DFT results

[RPBE] OsW2B2 (space group Pnnm), compare: mixture: bandgap computed using the RPBE functional = 0.00 eV